Calculated properties

- Ag3Au3In2 (Pmmm): r2SCAN meta-GGA ⟨V_Bader⟩(Ag) 17.1 Å^3, ⟨V_Bader⟩(Au) 20.8 Å^3, ⟨V_Bader⟩(In) 16.7 Å^3
- NaGd2CuS4 (Cmcm, orthorhombic): r²SCAN shifted to the HSE06 gap na(589 nm) 2.61, refractive index along the b axis at 589 nm 2.55, refractive index at 589 nm for light polarized along c 2.70
- ReIr3 (P6_3/mmc, hexagonal): r2SCAN meta-GGA DOS at EF with SOC 0.88 per eV per atom
- Na3Sc2UTe6 (C2/m, monoclinic): r²SCAN+rVV10 effective mass of electrons 0.63 m₀